crystal	method	remark	migration barrier along the step bottom, by hopping [eV]
lone Al adatom at a square-microfaceted A step on Hf(0001)	RPBE	the same calculation in r2SCAN+rVV10 missed its lab check on barriers; the slab's magnetism may be an artefact	0.568